First-principles data

Task: estimate the r2SCAN+U with independent particles and r2SCAN+U's gap result for spinel nickel orthogermanate (gap: own, wavelength: 413, thickness: 200).
Answer: optical absorption coefficient α at 413 nm 0.02 per μm, theoretical maximum solar cell efficiency for a film 200 nm thick 0.4 %, ion-clamped dielectric constant within the independent-particle approximation (IPA) 4.30 and constringence 20.5

Q: What does r2SCAN+U with independent particles and r2SCAN+U's gap give for calcium vanadium oxide (Ca2VO3) [No. 164] (gap: own, wavelength: 413, thickness: 200)?
A: The optical absorption coefficient α at 413 nm is 3.63 per μm, the theoretical maximum solar cell efficiency for a film 200 nm thick is 6.7 % and the ion-clamped dielectric constant within the independent-particle approximation (IPA) is 4.42.